Calculations on LiLa2OsO6 (P21/c) with r2SCAN yield a VB1–VB2 splitting in the spin channel of the VBM of 0.07 eV.
With r²SCAN+U, we obtain for CoCrO$_4$·H$_2$O (C2/c, No. 15) a VB1–VB2 splitting in the spin channel of the VBM of 0.11 eV.
With r²SCAN+U, we obtain for SnFeMg$_{30}$O$_{32}$ (P4/mmm, No. 123) a VB1–VB2 splitting in the spin channel of the VBM of 0.08 eV.
With r²SCAN+U, we obtain for CoLi$_2$Fr$_2$O$_4$ (P$\bar{1}$, No. 2) a VB1–VB2 splitting in the spin channel of the VBM of 0.04 eV.
With r²SCAN+U, we obtain for SrFe(PO4)2 (P-1) a VB1–VB2 splitting in the spin channel of the VBM of 0.05 eV.
Calculations on C$_6$H$_4$Cl$_2$MnN$_2$ (P2$_1$/c, No. 14) with r²SCAN+rVV10 yield a VB1–VB2 splitting in the spin channel of the VBM of 0.00 eV.
With r²SCAN+rVV10, we obtain for Cs2TcBr4Cl2 (C2/m) a VB1–VB2 splitting in the spin channel of the VBM of 0.01 eV.
Calculations on Rb3TeF8 (I-42m) with r2SCAN yield a VB1–VB2 splitting in the spin channel of the VBM of 2.16 eV.
Calculations on Mn$_2$K$_3$GeCl$_9$ (P$\bar{3}$m1, No. 164) with r²SCAN+U+rVV10 yield a VB1–VB2 splitting in the spin channel of the VBM of 1.02 eV.
Calculations on OsCuBr$_6$ (C2/m, No. 12) with r²SCAN+rVV10 yield a VB1–VB2 splitting in the spin channel of the VBM of 0.00 eV.
Calculations on double perovskite OsYBa$_2$O$_6$ with r2SCAN yield a VB1–VB2 splitting in the spin channel of the VBM of 0.34 eV.
Calculations on Mn$_3$PbBr$_8$ (R$\bar{3}$m, No. 166) with r²SCAN+U+rVV10 yield a VB1–VB2 splitting in the spin channel of the VBM of 0.05 eV.
With r²SCAN+rVV10, we obtain for TcTlLiCl$_6$ (P$\bar{3}$1c, No. 163) a VB1–VB2 splitting in the spin channel of the VBM of 0.00 eV.
With r²SCAN+U, we obtain for LiCrW2O8 (C2/c) a VB1–VB2 splitting in the spin channel of the VBM of 0.14 eV.
With r2SCAN, we obtain for IrCa$_2$K$_2$O$_6$ (C2/m, No. 12) a VB1–VB2 splitting in the spin channel of the VBM of 0.00 eV.
With r2SCAN, we obtain for Tl2NpO2F4 (C2/m) a VB1–VB2 splitting in the spin channel of the VBM of 0.85 eV and a magnitude of the VBM offset between spin channels of 0.72 eV.
With r²SCAN+U, we obtain for V$_2$MnO$_5$ (Cmcm, No. 63) a VB1–VB2 splitting in the spin channel of the VBM of 0.00 eV.
Calculations on CrPbF$_5$ (C2/c, No. 15) with r²SCAN+U yield a VB1–VB2 splitting in the spin channel of the VBM of 0.03 eV.
With r²SCAN+U, we obtain for WGd$_2$NaO$_6$ (C2/m, No. 12) a VB1–VB2 splitting in the spin channel of the VBM of 2.05 eV.
Calculations on Cu2FeIrO4 (P-3m1) with r²SCAN+U yield a VB1–VB2 splitting in the spin channel of the VBM of 0.01 eV.
With r²SCAN+U, we obtain for Ag5CrCl8 (Cmmm) a VB1–VB2 splitting in the spin channel of the VBM of 0.00 eV.
With r²SCAN+rVV10, we obtain for PuInSrCl$_6$ (P$\bar{3}$1c, No. 163) a VB1–VB2 splitting in the spin channel of the VBM of 0.00 eV and a magnitude of the VBM offset between spin channels of 0.77 eV.
Calculations on Sr2PdRhO6 (C2/m) with r2SCAN yield a VB1–VB2 splitting in the spin channel of the VBM of 0.14 eV.
Calculations on Cu$_2$Sr$_3$O$_4$Cl$_2$ (I4/mmm, No. 139) with r2SCAN yield a VB1–VB2 splitting in the spin channel of the VBM of 0.00 eV.
With r2SCAN, we obtain for MnSrS$_2$ (Cmcm, No. 63) a VB1–VB2 splitting in the spin channel of the VBM of 0.05 eV.
Calculations on CrCo$_2$NaF$_8$ (Cmmm, No. 65) with r²SCAN+U yield a VB1–VB2 splitting in the spin channel of the VBM of 0.04 eV.
With r²SCAN+rVV10, we obtain for CsEuI3 (P4/mbm) a VB1–VB2 splitting in the spin channel of the VBM of 0.00 eV.
Calculations on Cu$_2$Ge$_3$O$_8$ (C2/m, No. 12) with r2SCAN yield a VB1–VB2 splitting in the spin channel of the VBM of 0.33 eV.
With r²SCAN+rVV10, we obtain for GeVTe$_6$ (C2/m, No. 12) a VB1–VB2 splitting in the spin channel of the VBM of 0.32 eV.
Calculations on Sr2MnNbO6 (C2/c) with r²SCAN+U yield a VB1–VB2 splitting in the spin channel of the VBM of 0.65 eV.
Calculations on La2CrO2Se2 (P-1) with r2SCAN yield a VB1–VB2 splitting in the spin channel of the VBM of 0.78 eV.
With r2SCAN, we obtain for Os$_2$La$_3$O$_{10}$ (C2/m, No. 12) a VB1–VB2 splitting in the spin channel of the VBM of 0.12 eV.